Computed values

formula, space group, method, E_f [eV atom⁻¹]
Ti5(CN2)N5, P4/mmm, DFT (r2SCAN), -1.44